When Sn₄GeS₅Se₅ [P3m1, trigonal] (biaxial ε∥ = -1.5%, (0001) plane) is calculated with r²SCAN+rVV10 (remark: doubtful: the gap is so narrow that the bands may be crossed or inverted), the calculated E_gap is 0.11 eV.

When HfGe₄SiN₈ [C2/m, monoclinic] is calculated with PET-OMat-S (machine-learned potential) (remark: without LO-TO splitting), the highest Γ-point phonon frequency is 826 cm⁻¹.

We ran optB88-vdW on CdSn2MgO4 [P4mm] (remark: doubtful: it includes the strain energy of another functional's geometry) and found that its ΔHf is -1.53 eV/atom.

We ran r2SCAN on Nb6SiC2N3 [Amm2] (+1.6% uniaxial strain along [001]) and found that its DOS near EF (about ±0.4 eV) is 0.483 states/eV per atom, its energy difference ΔE with respect to the unstrained lattice is 2.310 meV per atom and its axial stress under uniaxial loading (tensile positive) is 3.934 GPa.